{"compound": "OH-terminated α-cristobalite SiO2(101) with 4.9 OH nm⁻² as single silanols", "system": "reaction O-H* + Al(OiPr)3 → O-Al(OiPr)2* + iPrOH (first ligand exchange), 1.63 nm² supercell", "method": "RPBE//r2SCAN+rVV10", "remark": "r2SCAN+rVV10 missed its lab check on barriers", "Ea (from the adsorbed state) [eV]": 0.26, "saddle-point energy relative to the reactant asymptote [eV]": -0.35, "backward activation energy from the adsorbed product complex [eV]": 0.78, "overall Ea (max. rise from any state to a later state, incl. desorption) [eV]": 0.42}